Simulation summary

compound, symmetry, case, method, result
LuYPd₄Al₂ intermetallic, "P6̄m2, no. 187", -, PBEsol, ΔHf -0.94 eV per atom
TiSnS₄ (titanium tin sulfide), "P222₁, no. 17", -, r2SCAN, "lowest Γ-point phonon frequency excluding acoustic modes (imaginary reported as negative) 50.47 cm^-1; average lattice thermal conductivity at room temperature 1.547 W m-1 K-1; κl,avg (300 K, no isotope scattering) 1.557 W m-1 K-1"
SrSc₂S₄ (strontium scandium sulfide), "I422, no. 97", -, r²SCAN+D3(BJ)-ATM, ΔHf -2.10 eV per atom
calcium monotelluride, "P6₃/mmc, no. 194", uniaxial strain ∥ [11̄00]: +1%, PET-OMat-S+D3(BJ) (machine-learned potential), strain energy 0.513 meV atom⁻¹; σ_uniaxial (tensile > 0) 0.517 GPa